Calculations on the complex formed by a vanadium substitutional on Si and a F substitutional on C in 4H-silicon carbide (4H polytype, charge 0, spin 1, on the hexagonal site of Si and the quasi-cubic site of C, about Cs symmetry, nucleus: Si with 4 C at 1.85 to 1.91 Å, 3.07 Å from the atom with the most spin, mean of 2 alike) with r2SCAN on HSE06 geometries (remark: the isotropic part lacks core polarization) yield a ²⁹Si isotropic hf coupling (Axx + Ayy + Azz)/3 of -13.3 MHz and an axial spin-dipolar term b of the ²⁹Si A-tensor (A∥ = a_iso + 2b) of -0.84 MHz.
Calculations on a Zr–P defect pair (Zr(Si)–P(Si)) in alpha-quartz silica (charge 0, spin 1/2, about C1 symmetry, nucleus: Si with 4 O at 1.61 to 1.63 Å, 3.02 Å from the atom with the most spin) with r2SCAN on HSE06 geometries (remark: this charge is never the stable one; the isotropic part lacks core polarization) yield a ²⁹Si isotropic hf coupling (Axx + Ayy + Azz)/3 of -30.8 MHz and an axial spin-dipolar term b of the ²⁹Si A-tensor (A∥ = a_iso + 2b) of -2.92 MHz.
Calculations on a Se–N defect pair (Se(Si)–N(Si)) in silicon (Si) (charge 0, spin 1/2, about C3v symmetry, nucleus: Si with 4 Si at 2.35 to 2.41 Å, 5.91 Å from the atom with the most spin, mean of 6 alike) with r2SCAN on HSE06 geometries (remark: the cell is far too small for this state; sensitive to the k-mesh; the isotropic part lacks core polarization) yield a ²⁹Si isotropic hf coupling (Axx + Ayy + Azz)/3 of -14.7 MHz and an axial spin-dipolar term b of the ²⁹Si A-tensor (A∥ = a_iso + 2b) of -0.59 MHz.
With DD-PBE0 on HSE06 geometries, we obtain for a N–N defect pair (N(O)–N(O)) in zirconium silicate (ZrSiO4) (I4_1/amd, #141) (charge +1, spin 1/2, about C1 symmetry, nucleus: Si with 3 O at 1.60 to 1.61 Å and 1 N at 1.78 Å, 1.78 Å from the atom with the most spin) (remark: a lower, rearranged state exists; the isotropic part lacks core polarization) a ²⁹Si isotropic hf coupling (Axx + Ayy + Azz)/3 of 21.2 MHz and an axial spin-dipolar term b of the ²⁹Si A-tensor (A∥ = a_iso + 2b) of -0.61 MHz.
Calculations on Hg on Si's site in beta-Si3N4 (P63/m) (charge +1, spin 3/2, about C1 symmetry, nucleus: Si with 4 N at 1.71 to 1.74 Å, 1.74 Å from the atom with the most spin, the higher in isotropic coupling's size of 2 such) with PBEsol on HSE06 geometries (remark: the ground state is unsure; the isotropic part lacks core polarization) yield a ²⁹Si isotropic hf coupling (Axx + Ayy + Azz)/3 of 6.42 MHz and an axial spin-dipolar term b of the ²⁹Si A-tensor (A∥ = a_iso + 2b) of -0.24 MHz.